1. AgYPbF₆ in #163: r²SCAN + SOC valence spin splitting 0.00 meV, valence spin splitting coefficient α 0.00 eV Å, conduction spin splitting 0.00 meV, conduction spin splitting coefficient α 0.00 eV Å
2. C24H22O4 in P-1: r²SCAN + SOC valence spin splitting 0.00 meV, valence spin splitting coefficient α 0.00 eV Å, conduction spin splitting 0.00 meV, conduction spin splitting coefficient α 0.00 eV Å
3. AgLi₄Br₅ in #156: r²SCAN + SOC valence spin splitting 0.00 meV, conduction spin splitting 0.00 meV, conduction spin splitting coefficient α 0.07 eV Å
4. (C₄H₈N₁₀)Cl₂·2H₂O in #2: r²SCAN + SOC valence spin splitting 0.00 meV, valence spin splitting coefficient α 0.00 eV Å, conduction spin splitting 0.00 meV, conduction spin splitting coefficient α 0.00 eV Å
5. PtSrF₆ in #166: r²SCAN + SOC valence spin splitting 0.00 meV, valence spin splitting coefficient α 0.00 eV Å, conduction spin splitting 0.00 meV, conduction spin splitting coefficient α 0.00 eV Å
6. AcIn₂KBr₆ in #146: r²SCAN + SOC valence spin splitting 20 meV, valence spin splitting coefficient α 0.09 eV Å, conduction spin splitting 68 meV
7. RbAs₄O₆F in #191: r²SCAN + SOC valence spin splitting 0.00 meV, valence spin splitting coefficient α 0.00 eV Å, conduction spin splitting 0.00 meV, conduction spin splitting coefficient α 0.00 eV Å
8. C₁₄H₂₂N₂Sn in #63: r²SCAN + SOC valence spin splitting 0.00 meV, valence spin splitting coefficient α 0.00 eV Å, conduction spin splitting 0.00 meV, conduction spin splitting coefficient α 0.00 eV Å
9. GaNa₆As₃ in #2: r²SCAN + SOC valence spin splitting 0.00 meV, valence spin splitting coefficient α 0.00 eV Å, conduction spin splitting 0.00 meV, conduction spin splitting coefficient α 0.00 eV Å
10. C₇H₇BO₃ in #9: r²SCAN + SOC valence spin splitting 1 meV, conduction spin splitting 0.00 meV
11. ThSrNa₂F₈ in #119: r²SCAN + SOC valence spin splitting 0.00 meV, conduction spin splitting 0.00 meV
12. C₁₃H₁₇ClN₂O₃S in #2: r²SCAN + SOC valence spin splitting 0.00 meV, valence spin splitting coefficient α 0.00 eV Å, conduction spin splitting 0.00 meV, conduction spin splitting coefficient α 0.00 eV Å
13. Na2Al2Se3 in C2/m: r²SCAN + SOC valence spin splitting 0.00 meV, valence spin splitting coefficient α 0.00 eV Å, conduction spin splitting 0.00 meV, conduction spin splitting coefficient α 0.00 eV Å
14. ZrV(PO4)3 in R3c: r²SCAN + SOC valence spin splitting 0.00 meV, conduction spin splitting 0.00 meV
15. C₇H₉AuCl₂N in #12: r²SCAN + SOC valence spin splitting 0.00 meV, valence spin splitting coefficient α 0.00 eV Å, conduction spin splitting 0.00 meV, conduction spin splitting coefficient α 0.00 eV Å
16. VHTeSe in #160: r²SCAN + SOC valence spin splitting 36 meV, conduction spin splitting 29 meV
17. AuSr₂Sb in #225: r²SCAN + SOC valence spin splitting 0.00 meV, valence spin splitting coefficient α 0.00 eV Å, conduction spin splitting 0.00 meV, conduction spin splitting coefficient α 0.00 eV Å
18. ThTlLiS₃ in #63: r²SCAN + SOC valence spin splitting 0.00 meV, valence spin splitting coefficient α 0.00 eV Å, conduction spin splitting 0.00 meV, conduction spin splitting coefficient α 0.00 eV Å
19. Pb₂SiS₄ in #14: r²SCAN + SOC valence spin splitting 0.00 meV, valence spin splitting coefficient α 0.00 eV Å, conduction spin splitting 0.00 meV, conduction spin splitting coefficient α 0.00 eV Å
20. HfBa₂S₄ in #11: r²SCAN + SOC valence spin splitting 0.00 meV, valence spin splitting coefficient α 0.00 eV Å, conduction spin splitting 0.00 meV, conduction spin splitting coefficient α 0.00 eV Å
21. KAsF6 in R-3m: r²SCAN + SOC valence spin splitting 0.00 meV, valence spin splitting coefficient α 0.00 eV Å, conduction spin splitting 0.00 meV, conduction spin splitting coefficient α 0.00 eV Å
22. CuAcCl₄ in #88: r²SCAN + SOC valence spin splitting 0.00 meV, valence spin splitting coefficient α 0.00 eV Å, conduction spin splitting 0.00 meV, conduction spin splitting coefficient α 0.00 eV Å
23. PdAgIO₆ in #163: r²SCAN + SOC valence spin splitting 0.00 meV, valence spin splitting coefficient α 0.00 eV Å, conduction spin splitting 0.00 meV, conduction spin splitting coefficient α 0.00 eV Å
24. C₂H₂BrN₃ in #61: r²SCAN + SOC valence spin splitting 0.00 meV, valence spin splitting coefficient α 0.00 eV Å, conduction spin splitting 0.00 meV, conduction spin splitting coefficient α 0.00 eV Å
25. C₁₅H₂₂O in #4: r²SCAN + SOC valence spin splitting 0.00 meV, conduction spin splitting 0.00 meV
26. Nb₄CsBr₁₁ in #51: r²SCAN + SOC valence spin splitting 0.00 meV, valence spin splitting coefficient α 0.00 eV Å, conduction spin splitting 0.00 meV, conduction spin splitting coefficient α 0.00 eV Å
27. IrRhHf₂As₂ in #6: r²SCAN + SOC valence spin splitting 18 meV, conduction spin splitting 0.00 meV
28. Th(C₂O₄)₂·2H₂O in #15: r²SCAN + SOC valence spin splitting 0.00 meV, valence spin splitting coefficient α 0.00 eV Å, conduction spin splitting 0.00 meV, conduction spin splitting coefficient α 0.00 eV Å
29. YBO₃ in #63: r²SCAN + SOC valence spin splitting 0.00 meV, valence spin splitting coefficient α 0.00 eV Å, conduction spin splitting 0.00 meV, conduction spin splitting coefficient α 0.00 eV Å
30. Fr₂SbCl₅ in #107: r²SCAN + SOC valence spin splitting 0.00 meV, conduction spin splitting 0.00 meV
31. Pb₂AgNaBr₆ in #146: r²SCAN + SOC valence spin splitting 56 meV, conduction spin splitting 210 meV, conduction spin splitting coefficient α 1.0 eV Å
32. CdCaSrO₂Cl₂ in #8: r²SCAN + SOC valence spin splitting 2 meV, conduction spin splitting 0.00 meV